Computed values

crystal & system & method & Mo-O separation at the saddle point for the dissociating bond [Å] & magnitude of the imaginary frequency at the transition state in the rigid-slab approximation [cm⁻¹] & net adsorbate charge at the transition state from Bader analysis [e] & ΔZPE‡ (forward) [eV] \\
\hline
bond-breaking step MoO2Cl2* → MoOCl2* + O* on aluminum-precovered molybdenum (321), 5.4 Al nm⁻² & simulation cell of 1.11 nm² in the surface plane & rev-vdW-DF2 & 2.98 & 106 & -3.70 & -0.02 \\